[r2SCAN] NiAlGe [F-43m, #216]: energy of formation = -0.42 eV per atom
[optB86b-vdW] Tm(OH)3 [Pc]: density = 5.40 g/cm³, energy above competing phases = 22 meV/atom [observed: Tm(OH)3 (P63/m): density = 6.28 g/cm³]
[HSE06] KCaN [P4/nmm]: theoretical band gap = 1.61 eV
[r2SCAN] LiBe2(BO3)F2 [C2, #5]: volume = 10.0 Å³ per atom